Relaxed structures from a DFT study of a regular Si-O bond near the interface of HfO2 on Si(001)

They can include metastable forms and reference structures, such as a clean host or a free molecule. Learned potentials proposed many of the starting structures, and made any amorphous part.

A reaction's end (H6Hf39O90Si104), relaxed in r2SCAN:
239
Lattice="10.8885 0 0 0 10.8885 0 -0.3885 -0.5417 31.6355" pbc="T T T"
O 1.273 9.362 0.177
O 1.217 4.158 0.27
Si 7.667 8.399 0.385
Si 0.125 10.51 0.408
Si 5.398 10.731 0.431
Si 2.419 3.069 0.532
Si 5.892 4.888 0.734
Si 10.874 5.175 0.651
Si 2.329 8.219 0.67
Si 7.501 3.114 0.774
Si 1.245 1.316 1.677
Si 9.331 9.48 1.719
Si 3.934 9.473 1.824
Si 6.548 1.315 1.892
Si 9.335 4.006 1.946
Si 3.996 4.084 1.923
Si 6.721 6.77 1.869
Si 1.13 6.733 1.982
Si 8.019 -0.041 3.145
Si 2.57 -0.007 3.15
Si 10.752 2.591 3.164
Si 5.289 8.102 3.195
Si 10.633 8.145 3.216
Si 5.224 2.648 3.303
Si 2.6 5.429 3.263
Si 8.068 5.461 3.294
Si 1.212 4.006 4.539
Si 1.174 9.515 4.517
Si 6.661 9.486 4.529
Si 3.878 1.292 4.626
Si 9.371 1.291 4.553
Si 6.641 4.057 4.578
Si 3.925 6.795 4.612
Si 9.388 6.793 4.664
Si 5.296 -0.062 5.92
Si 10.716 -0.05 5.929
Si 8.017 2.679 5.911
Si 10.771 5.389 5.932
Si 2.533 8.157 5.915
Si 2.537 2.677 5.957
Si 5.279 5.409 5.952
Si 7.988 8.151 5.953
Si 1.172 1.32 7.297
Si 6.649 1.316 7.286
Si 3.913 4.042 7.312
Si 9.379 4.041 7.271
Si 1.215 6.764 7.306
Si 6.638 6.782 7.299
Si 3.917 9.487 7.278
Si 9.36 9.491 7.315
Si 2.558 -0.035 8.624
Si 8.022 5.415 8.618
Si 7.998 -0.037 8.675
Si 5.286 2.674 8.658
Si 10.719 2.691 8.653
Si 2.567 5.408 8.686
Si 5.261 8.124 8.65
Si 10.719 8.118 8.662
Si 3.894 1.313 10.01
Si 9.368 1.342 10.017
Si 1.187 4.037 10.037
Si 6.666 4.071 9.979
Si 9.361 6.746 10.025
Si 3.941 6.766 10.043
Si 1.218 9.492 9.991
Si 6.608 9.482 10.023
Si -0.125 -0.016 11.341
Si 5.233 -0.044 11.383
Si 2.55 2.668 11.397
Si 8.023 2.741 11.35
Si 5.312 5.387 11.381
Si 10.727 5.402 11.408
Si 2.567 8.142 11.37
Si 7.951 8.08 11.363
Si 6.585 1.42 12.631
Si 9.358 9.487 12.589
Si 3.942 4.025 12.73
Si 1.245 6.763 12.73
Si 1.199 1.317 12.796
Si 9.37 4.052 12.798
Si 6.629 6.72 12.81
Si 3.887 9.478 12.792
Si 7.991 0.038 13.812
Si 10.693 8.143 13.962
Si 5.276 2.689 14.139
Si 2.65 5.407 14.1
Si 5.224 8.077 14.145
Si 2.548 -0.037 14.196
Si -0.121 2.719 14.172
Si 8.001 5.363 14.21
Si 6.686 9.587 15.156
Si 9.243 1.314 15.304
Si 9.472 6.761 15.416
Si 1.124 9.414 15.434
Si 1.315 4.086 15.521
Si 3.966 1.299 15.571
Si 6.599 4.017 15.613
Si 3.926 6.719 15.643
Si 8.116 8.337 16.438
Si 10.33 10.598 16.559
Si 0.341 5.862 16.722
Si 1.987 7.614 16.664
Si 5.556 -0.02 16.753
Si 7.687 2.286 16.793
Si 2.914 2.959 16.896
Si 5.145 5.2 17.109
O 9.183 9.482 17.202
O 6.641 1.099 17.334
O 6.982 7.646 17.333
O 4.032 4.015 17.577
O 10.587 0.429 18.021
H 8.388 2.83 17.982
O 5.003 9.886 17.965
H 2.166 8.046 18.068
O -0.015 5.417 18.233
O 2.35 2.322 18.293
O 5.732 5.757 18.537
Hf 5.968 8.003 19.033
Hf 9.223 10.235 19.305
O 7.708 8.991 19.405
Hf 0.988 1.402 19.463
O 1.665 10.297 19.541
O 3.901 7.89 19.577
Hf 3.669 10.001 19.704
O 10.568 2.844 19.784
O 8.572 6.158 19.845
O 8.08 0.904 19.878
O 4.325 1.063 19.929
O 5.967 3.019 20.026
Hf 10.108 4.865 19.973
Hf 3.935 3.171 20.204
O 10.107 8.748 20.302
Hf 6.821 4.961 20.441
O 2.474 4.561 20.485
O 5.479 9.727 20.623
O 8.496 3.783 20.656
O 6.51 7.134 20.745
O 10.479 0.383 20.783
Hf 6.242 0.894 20.768
O 2.081 1.972 21.071
O 4.808 5.064 21.053
Hf 3.33 6.62 21.137
Hf 8.376 7.856 21.168
Hf 9.202 2.015 21.379
O 0.343 5.288 21.546
Hf 0.852 9.587 21.477
O 1.515 7.654 21.581
O 2.944 10.077 21.634
O 7.612 9.914 21.884
O 7.299 1.95 22.174
O 4.045 2.885 22.242
Hf 1.658 3.819 22.286
O 4.412 7.675 22.328
O 9.134 6.362 22.415
O 6.894 4.959 22.491
O 5.238 0.476 22.642
O -0.229 2.835 22.555
Hf 3.193 0.877 22.743
O 10.178 8.75 22.85
Hf 5.69 9.12 22.752
O 3.032 5.442 22.935
Hf 0.157 6.778 23.002
Hf 5.016 4.537 23.225
O 7.41 7.978 23.243
O 1.066 -0.238 23.262
O 9.214 0.783 23.39
O 2.034 2.268 23.683
Hf 8.615 9.769 23.713
Hf 7.828 6.026 24.014
Hf 0.201 1.491 24.086
Hf 6.776 1.5 24.083
O 0.862 5.055 24.061
O 6.009 3.268 24.402
O 1.635 7.741 24.351
O 6.665 10.366 24.437
O 3.295 -0.246 24.49
O 5.718 6.009 24.513
O 9.931 6.676 24.839
O 4.959 8.595 24.757
Hf 2.621 6.002 24.953
O 3.664 4.247 25.094
O 8.547 4.438 25.197
Hf 1.651 9.591 25.265
O 0.239 2.874 25.533
O 5.117 1.352 25.571
O 8.865 9.631 25.701
O 0.719 0.414 25.795
O 7.994 1.528 25.752
Hf 10.512 4.82 25.765
O 7.645 7.053 25.846
Hf 4.788 10.287 25.885
Hf 5.67 7.267 26.107
Hf 4.367 2.994 26.417
O 1.408 5.667 26.544
O 3.658 6.83 26.509
Hf 9.404 7.787 26.573
O 0.343 8.723 26.743
Hf 7.784 3.314 26.821
O 3.055 9.496 26.781
O 5.923 4.216 26.883
O 6.237 9.219 27.041
Hf 8.001 -0.103 27.291
O 2.479 2.718 27.336
O 9.762 3.392 27.346
Hf 0.466 1.843 27.357
O 9.887 6.005 27.506
O 4.487 0.352 27.925
O 9.811 0.505 27.864
O 7.082 1.737 27.995
Hf 2.309 6.675 28.124
O 6.11 6.757 28.13
O 8.875 8.907 28.22
O 1.422 0.236 28.552
O 4.698 2.968 28.705
O 7.823 4.35 28.713
Hf -0.082 9.741 28.7
O 3.661 5.33 28.753
Hf 3.12 9.951 28.785
Hf 5.847 4.896 28.864
Hf 10.061 4.629 29.017
O 1.648 8.479 29.001
O 0.509 2.982 29.096
O 6.941 -0.398 29.167
Hf 2.485 3.634 29.157
O 1.172 5.373 29.17
Hf 6.417 8.514 29.173
Hf 5.627 1.197 29.266
O 4.429 8.532 29.256
O 7.516 7.376 30.493
O 10.184 10.267 30.522
O 4.48 0.033 30.674
O 2.777 2.429 30.725
O 5.463 4.648 30.783
H 7.311 2.232 30.931
O 9.764 5.099 30.922
H 4.486 7.225 31.019
H 2.453 6.986 31.1
H 4.803 6.751 31.497
O 6.17 9.085 31.582

A reaction's end (H6Hf39O90Si104), relaxed in r2SCAN:
239
Lattice="10.8885 0 0 0 10.8885 0 -0.3885 -0.5417 31.6355" pbc="T T T"
O 1.331 9.393 0.138
Si 5.239 0.2 0.237
O 1.092 4.195 0.329
Si 0.144 10.495 0.383
Si 2.35 3.17 0.545
Si 10.781 5.26 0.648
Si 2.401 8.256 0.645
Si 7.702 8.371 0.642
Si 5.818 5.012 0.736
Si 7.437 3.237 0.752
H 6.6 9.346 1.009
Si 1.233 1.349 1.643
Si 4.028 9.546 1.717
Si 9.39 9.527 1.805
Si 6.466 1.453 1.888
Si 3.954 4.162 1.937
Si 1.126 6.809 1.947
Si 9.284 4.06 1.963
Si 6.737 6.727 1.999
Si 2.611 0.033 3.091
Si 7.988 0.045 3.117
Si 10.732 2.628 3.14
Si 5.298 8.165 3.19
Si 5.195 2.755 3.345
Si 2.566 5.503 3.268
Si 10.685 8.196 3.266
Si 8.069 5.447 3.398
Si 9.348 1.349 4.55
Si 1.193 4.048 4.529
Si 6.665 9.547 4.523
Si 1.227 9.573 4.526
Si 3.868 1.336 4.618
Si 3.915 6.863 4.61
Si 6.627 4.091 4.664
Si 9.407 6.837 4.69
Si 5.294 -0.013 5.922
Si 10.719 0 5.912
Si 2.545 8.207 5.946
Si 2.524 2.718 5.952
Si 8.015 2.706 5.957
Si 10.774 5.422 5.955
Si 5.259 5.475 5.977
Si 7.991 8.203 5.954
Si 6.648 1.339 7.314
Si 1.167 1.361 7.302
Si 3.903 4.079 7.319
Si 9.381 4.079 7.299
Si 1.223 6.799 7.324
Si 6.64 6.835 7.313
Si 3.93 9.532 7.3
Si 9.373 9.532 7.314
Si 2.556 0.003 8.635
Si 8.017 5.455 8.634
Si 8.007 -0.013 8.693
Si 5.282 2.71 8.669
Si 10.723 2.723 8.674
Si 2.567 5.437 8.707
Si 5.268 8.166 8.675
Si 10.72 8.15 8.672
Si 3.895 1.345 10.025
Si 9.375 1.366 10.036
Si 6.667 4.098 9.994
Si 9.364 6.778 10.041
Si 1.222 9.517 10.005
Si 6.621 9.509 10.05
Si 1.192 4.063 10.061
Si 3.949 6.791 10.06
Si -0.12 0.003 11.361
Si 5.239 -0.013 11.398
Si 2.556 2.692 11.422
Si 8.027 2.763 11.365
Si 5.316 5.406 11.404
Si 10.727 5.426 11.425
Si 7.956 8.099 11.389
Si 2.57 8.161 11.385
Si 9.366 9.503 12.613
Si 6.597 1.441 12.655
Si 1.208 1.333 12.818
Si 3.954 4.038 12.761
Si 9.372 4.071 12.815
Si 6.636 6.731 12.835
Si 1.254 6.773 12.75
Si 3.896 9.496 12.8
Si 7.995 0.048 13.839
Si 10.7 8.15 13.98
Si 2.654 5.41 14.131
Si 2.564 -0.025 14.212
Si -0.119 2.735 14.187
Si 5.296 2.704 14.173
Si 8.005 5.369 14.242
Si 5.223 8.088 14.157
Si 6.69 9.582 15.176
Si 9.247 1.333 15.323
Si 9.488 6.762 15.439
Si 1.141 9.418 15.441
Si 3.994 1.293 15.592
Si 1.323 4.072 15.553
Si 6.612 4.029 15.669
Si 3.933 6.731 15.663
Si 8.127 8.336 16.453
Si 10.36 -0.271 16.555
Si 0.352 5.851 16.748
Si 1.99 7.617 16.682
Si 5.575 -0.04 16.792
Si 7.697 2.282 16.836
Si 2.936 2.936 16.923
Si 5.138 5.218 17.149
O 9.2 9.498 17.195
O 6.672 1.072 17.359
O 7.01 7.654 17.378
O 4.009 4.045 17.558
O 10.638 0.427 18.027
H 8.421 2.806 18.02
O 5.026 9.86 18.015
H 2.166 8.063 18.082
O 2.433 2.22 18.308
O -0.008 5.386 18.259
O 5.686 5.81 18.588
Hf 5.982 7.931 19.087
Hf 9.281 10.2 19.273
O 7.727 8.979 19.446
Hf 1.055 1.364 19.502
O 1.706 10.251 19.537
O 3.881 7.795 19.605
Hf 3.68 9.918 19.721
O 10.63 2.807 19.844
O 6.01 3.199 19.776
O 8.546 6.122 19.811
O 8.124 0.841 19.925
Hf 10.093 4.807 19.979
O 4.525 0.924 20.096
O 10.174 8.683 20.191
Hf 4.122 3.052 20.319
O 2.573 4.397 20.497
Hf 6.831 4.913 20.499
O 8.515 3.728 20.714
O 5.452 9.485 20.662
O 10.52 0.32 20.783
Hf 6.385 0.472 20.921
O 6.534 7.135 20.893
O 2.207 1.866 21.107
Hf 3.26 6.434 21.085
Hf 8.49 7.789 21.136
O 4.85 4.98 21.188
Hf 9.204 1.95 21.415
O 0.412 5.203 21.492
Hf 0.873 9.499 21.464
O 1.512 7.554 21.556
O 2.943 10.013 21.654
O 7.604 9.852 21.886
O 7.247 1.824 22.209
O 4.363 2.645 22.343
Hf 1.639 3.686 22.264
O 9.145 6.216 22.348
O 4.263 7.474 22.366
O -0.202 2.741 22.578
O 6.927 4.771 22.569
O 10.108 8.598 22.68
Hf 5.666 8.731 22.705
O 5.359 0.086 22.807
Hf 3.338 0.741 22.81
O 3.025 5.24 22.933
Hf 0.166 6.66 22.987
O 9.271 0.71 23.321
Hf 5.041 4.426 23.337
O 7.506 7.931 23.281
O 0.951 10.431 23.314
O 2.085 2.116 23.649
Hf 8.685 9.707 23.655
O 0.837 4.924 24.019
Hf 7.841 5.967 23.982
Hf 0.255 1.353 24.087
Hf 6.713 1.463 24.143
O 1.592 7.597 24.331
O 5.72 6.021 24.435
O 3.213 10.363 24.438
O 6.182 3.276 24.746
O 5.12 8.583 24.71
O 9.93 6.597 24.796
Hf 2.61 5.848 24.942
O 6.995 10.458 24.852
O 3.735 4.145 25.1
O 8.571 4.42 25.125
O 4.851 1.276 25.241
Hf 1.602 9.437 25.299
O 0.257 2.764 25.524
O 9.223 9.466 25.566
O 8.13 1.626 25.716
Hf 10.505 4.683 25.735
O 0.762 0.308 25.813
Hf 4.704 10.231 25.848
O 7.635 6.955 25.864
Hf 5.659 7.16 26.164
O 3.593 6.83 26.43
Hf 4.482 2.907 26.506
O 1.374 5.542 26.5
Hf 9.419 7.627 26.567
Hf 7.622 3.456 26.701
Hf 8.022 -0.178 26.779
O 3.034 9.438 26.807
O 5.753 4.563 26.889
O 0.435 8.443 26.89
O 6.178 9.139 26.956
O 2.506 2.716 27.335
O 9.65 3.316 27.307
Hf 0.422 1.786 27.358
O 6.336 2.03 27.389
O 9.842 5.871 27.458
O 9.775 0.41 27.708
O 4.349 0.433 27.809
Hf 2.147 6.726 28.041
O 8.807 8.817 28.127
O 6.131 6.884 28.231
O 7.068 -0.085 28.613
O 1.33 0.225 28.561
O 7.7 4.302 28.681
O 3.557 5.467 28.736
Hf -0.154 9.717 28.662
O 4.632 3.085 28.843
Hf 3.081 9.999 28.849
Hf 5.751 5.022 28.905
Hf 9.994 4.544 28.994
Hf 5.578 1.222 29.093
O 0.466 2.976 29.053
Hf 2.453 3.715 29.102
O 1.056 5.409 29.12
O 1.697 8.5 29.081
Hf 6.561 8.733 29.057
O 4.619 8.847 29.343
O 10.108 10.184 30.503
O 4.036 0.282 30.557
O 2.69 2.639 30.742
O 7.372 7.782 30.661
O 5.353 4.997 30.848
H 7.291 2.317 30.922
O 9.672 5.106 30.889
O 6.268 10.358 30.874
H 2.602 6.987 31.125
H 7.127 -0.433 31.308
